Within r2SCAN meta-GGA, Ce2AgO2S2 [#164] is found to have a net spin moment of 0.14 μB/atom.